Formula; System; Theory; Remark; Result
clean W(110) surface; "reaction MoCl5 → MoCl4* + Cl* at a full inhibitor layer of acetic acid (bound by AcOH → C2H3O2* + ½ H2; 7.4 per nm²), less one molecule per cell,, 1.48 nm² cell"; rev-vdW-DF2//r²SCAN+rVV10; "not checked against measurements; the inhibitors move aside, over an unknown barrier"; "ETS − E(separated reactants) -0.29 eV; shift of the transition-state energy by the inhibitor, inhibited less uninhibited surface, each at its best site 5.85 eV"
densified amorphous SiO2 network; reaction Si-O + HF → Si-F + H-O of one molecule with one Si-O bond, at one 1.65 Å bond picked for a low transition state, with the attacked Si bonded to 4 O, and the leaving O to 2 Si at an angle of 123° to the bond; r²SCAN+rVV10; "barely checked against measurements; the glass is a bond-switching model; probably about 0.2 eV too low, to judge by coupled cluster on molecules"; "saddle-point energy (isolated molecule + pristine glass taken as zero) 0.24 eV; barrier height from the molecule's lowest-energy configuration adjacent to the bond 0.58 eV"
bare Ru(0001); "reaction RuCp2 → C10H9Ru* + H* (by C-H scission; RuCp2 = bis(cyclopentadienyl)ruthenium) at a full inhibitor layer of butanal (bound by butanal → C4H7O* + ½ H2; 3.8 per nm²), less one molecule per cell,, 1.57 nm² cell"; optB88-vdW//r²SCAN+rVV10; "not checked against measurements; the inhibitors move aside, over an unknown barrier"; "ETS − E(separated reactants) -0.43 eV; barrier height measured from the adsorbed state 0.59 eV; shift of the transition-state energy by the inhibitor, inhibited less uninhibited surface, each at its best site 1.13 eV; ΔE_rxn (separated reactants → adsorbed products) -1.25 eV"
non-crystalline Al2O3 with 7.2 surface OH groups per square nanometer; "reaction Mo(cht)(CO)3 → Mo(cht)(CO)2* + CO (Mo(cht)(CO)3 = tricarbonyl(cycloheptatriene)molybdenum) at a full inhibitor layer of acetic acid (bound by AcOH + OH* → C2H3O2* + H2O; 5.4 per nm²), 1.11 nm² cell"; optB88-vdW//r²SCAN+rVV10; "not checked against measurements; a surface atom is drawn up, over an unknown barrier; from a constrained structure, not a true saddle; one patch of a glass that a learned potential made; the reference layer relaxed to a lower form; the slab has a lower form"; "ETS − E(separated reactants) 2.83 eV; barrier height measured from the adsorbed state 3.71 eV; shift of the transition-state energy by the inhibitor, inhibited less uninhibited surface, each at its best site 2.68 eV"
NH2/NH-terminated amorphous Si3N4 (4.3 NH2/nm², 4.3 NH/nm²); "reaction N-H* + WF6 → N-WF5* + HF at a full inhibitor layer of acetylacetone (enol) (bound by Hacac + NH2* → C5H7O2* + NH3; 3.4 per nm²), 1.16 nm² cell"; HSE06-D3(BJ)//r²SCAN+rVV10; "not checked against measurements; a structure isn't fully relaxed; from a constrained structure, not a true saddle; its edge-sharing tetrahedra may be unusually reactive; one patch of a glass that a learned potential made; the slab has a lower form"; "ETS − E(separated reactants) 3.61 eV; barrier height measured from the adsorbed state 3.95 eV; shift of the transition-state energy by the inhibitor, inhibited less uninhibited surface, each at its best site 4.25 eV"